With DFT-r2SCAN, we obtain for Ca3Pd6Ga2 [Im-3m] a lightness in the CIE L*a*b* color space of 77, a color coordinate a* of 2, a CIELAB b* (+ yellow, − blue) of 10 and a colour coordinate C* (CIELAB) of 10.

With DFT-r2SCAN, we obtain for YRhPd2Ga4 [R-3m] a lightness in the CIE L*a*b* color space of 76, a color coordinate a* of 2, a CIELAB b* (+ yellow, − blue) of 5 and a colour coordinate C* (CIELAB) of 6.

With DFT-r2SCAN, we obtain for CaTaRh2 [P4/mmm] a lightness in the CIE L*a*b* color space of 73, a color coordinate a* of -1, a CIELAB b* (+ yellow, − blue) of -4 and a colour coordinate C* (CIELAB) of 4.

With DFT-r2SCAN, we obtain for ZrCuGa5 [P4/mmm] a lightness in the CIE L*a*b* color space of 84, a color coordinate a* of 1, a CIELAB b* (+ yellow, − blue) of 2 and a colour coordinate C* (CIELAB) of 3.

Calculations on Sc2NiB6 [Pbam] with DFT-r2SCAN yield a lightness in the CIE L*a*b* color space of 72, a color coordinate a* of -1, a CIELAB b* (+ yellow, − blue) of 1 and a colour coordinate C* (CIELAB) of 2.

With DFT-r2SCAN, we obtain for AgZn3 [P-6m2] a lightness in the CIE L*a*b* color space of 89, a color coordinate a* of 0.00, a CIELAB b* (+ yellow, − blue) of 1 and a colour coordinate C* (CIELAB) of 1.

With r2SCAN+rVV10, we obtain for HgSnBi2 [R-3m] a lightness in the CIE L*a*b* color space of 95, a color coordinate a* of 0.00, a CIELAB b* (+ yellow, − blue) of 0.00 and a colour coordinate C* (CIELAB) of 0.00.

With DFT-r2SCAN, we obtain for Sc5Zn24 [I-43m] a lightness in the CIE L*a*b* color space of 81, a color coordinate a* of 2, a CIELAB b* (+ yellow, − blue) of -3 and a colour coordinate C* (CIELAB) of 3.

With DFT-r2SCAN, we obtain for SrHfZn4 [P6/mmm] a lightness in the CIE L*a*b* color space of 77, a color coordinate a* of 0.00, a CIELAB b* (+ yellow, − blue) of -2 and a colour coordinate C* (CIELAB) of 2.

Calculations on Hf2IrCu [P2_1/m] with DFT-r2SCAN yield a lightness in the CIE L*a*b* color space of 76, a color coordinate a* of 1, a CIELAB b* (+ yellow, − blue) of 4 and a colour coordinate C* (CIELAB) of 4.

Calculations on Ag2Zn7 [Cmcm] with DFT-r2SCAN yield a lightness in the CIE L*a*b* color space of 86, a color coordinate a* of 2, a CIELAB b* (+ yellow, − blue) of -4 and a colour coordinate C* (CIELAB) of 4.

Calculations on Ca5Ag4Ga [P4/mmm] with DFT-r2SCAN yield a lightness in the CIE L*a*b* color space of 82, a color coordinate a* of 3, a CIELAB b* (+ yellow, − blue) of 9 and a colour coordinate C* (CIELAB) of 9.

With DFT-r2SCAN, we obtain for CuAl7 [Fm-3m] a lightness in the CIE L*a*b* color space of 93, a color coordinate a* of 0.00, a CIELAB b* (+ yellow, − blue) of -1 and a colour coordinate C* (CIELAB) of 1.

With DFT-r2SCAN, we obtain for Zr5HgIn4 [P4/mmm] a lightness in the CIE L*a*b* color space of 73, a color coordinate a* of 2, a CIELAB b* (+ yellow, − blue) of 0.00 and a colour coordinate C* (CIELAB) of 2.

Calculations on Sr2Pt3AuZn4 [P-4m2] with DFT-r2SCAN yield a lightness in the CIE L*a*b* color space of 84, a color coordinate a* of -1, a CIELAB b* (+ yellow, − blue) of 11 and a colour coordinate C* (CIELAB) of 11.

With r2SCAN+rVV10, we obtain for CaSc5Bi6 [C2/m] a lightness in the CIE L*a*b* color space of 72, a color coordinate a* of -1, a CIELAB b* (+ yellow, − blue) of -1 and a colour coordinate C* (CIELAB) of 1.

Calculations on YPt2Ga2 [P4/nmm] with DFT-r2SCAN yield a lightness in the CIE L*a*b* color space of 78, a color coordinate a* of 1, a CIELAB b* (+ yellow, − blue) of 10 and a colour coordinate C* (CIELAB) of 10.

Calculations on TaWFe4 [F-43m] with DFT-r2SCAN yield a lightness in the CIE L*a*b* color space of 81, a color coordinate a* of 0.00, a CIELAB b* (+ yellow, − blue) of 0.00 and a colour coordinate C* (CIELAB) of 1.

Calculations on CaYIn2 [Fm-3m] with DFT-r2SCAN yield a lightness in the CIE L*a*b* color space of 83, a color coordinate a* of -2, a CIELAB b* (+ yellow, − blue) of -3 and a colour coordinate C* (CIELAB) of 4.

With DFT-r2SCAN, we obtain for TiPd6Cu2 [C2/m] a lightness in the CIE L*a*b* color space of 84, a color coordinate a* of 2, a CIELAB b* (+ yellow, − blue) of 2 and a colour coordinate C* (CIELAB) of 3.

Calculations on Y3Mg2Pd4 [C2/m] with DFT-r2SCAN yield a lightness in the CIE L*a*b* color space of 78, a color coordinate a* of 1, a CIELAB b* (+ yellow, − blue) of 10 and a colour coordinate C* (CIELAB) of 10.

Calculations on Ca5Rh2Ag2 [Cmce] with DFT-r2SCAN yield a lightness in the CIE L*a*b* color space of 77, a color coordinate a* of 3, a CIELAB b* (+ yellow, − blue) of 1 and a colour coordinate C* (CIELAB) of 3.

Calculations on Ba3Zn8 [Immm] with DFT-r2SCAN yield a lightness in the CIE L*a*b* color space of 85, a color coordinate a* of -3, a CIELAB b* (+ yellow, − blue) of 13 and a colour coordinate C* (CIELAB) of 13.

With DFT-r2SCAN, we obtain for SrNi2Zn [R-3m] a lightness in the CIE L*a*b* color space of 77, a color coordinate a* of -2, a CIELAB b* (+ yellow, − blue) of -2 and a colour coordinate C* (CIELAB) of 3.

With r2SCAN+rVV10, we obtain for Sr2HgBi2 [Cmc2_1] a lightness in the CIE L*a*b* color space of 74, a color coordinate a* of 0.00, a CIELAB b* (+ yellow, − blue) of 1 and a colour coordinate C* (CIELAB) of 1.

With DFT-r2SCAN, we obtain for CaHf2Ir3 [P4/mmm] a lightness in the CIE L*a*b* color space of 74, a color coordinate a* of 6, a CIELAB b* (+ yellow, − blue) of 15 and a colour coordinate C* (CIELAB) of 16.

Calculations on Np2AsN2 [P-3m1] with DFT-r2SCAN yield a lightness in the CIE L*a*b* color space of 73, a color coordinate a* of -2, a CIELAB b* (+ yellow, − blue) of 4 and a colour coordinate C* (CIELAB) of 4.

Calculations on CaPdPt3B [P6/mmm] with DFT-r2SCAN yield a lightness in the CIE L*a*b* color space of 81, a color coordinate a* of 1, a CIELAB b* (+ yellow, − blue) of 5 and a colour coordinate C* (CIELAB) of 5.

Calculations on NiAsSe [P2_13] with DFT-r2SCAN yield a lightness in the CIE L*a*b* color space of 74, a color coordinate a* of 3, a CIELAB b* (+ yellow, − blue) of -6 and a colour coordinate C* (CIELAB) of 7.

With DFT-r2SCAN, we obtain for CoNiRh4Ga2 [P4/mmm] a lightness in the CIE L*a*b* color space of 81, a color coordinate a* of 0.00, a CIELAB b* (+ yellow, − blue) of 0.00 and a colour coordinate C* (CIELAB) of 1.

Calculations on TiPd3Au4 [Immm] with DFT-r2SCAN yield a lightness in the CIE L*a*b* color space of 86, a color coordinate a* of -1, a CIELAB b* (+ yellow, − blue) of 4 and a colour coordinate C* (CIELAB) of 5.

Calculations on NiCo8S8 pentlandite with DFT-r2SCAN yield a lightness in the CIE L*a*b* color space of 83, a color coordinate a* of -6, a CIELAB b* (+ yellow, − blue) of 0.00 and a colour coordinate C* (CIELAB) of 6.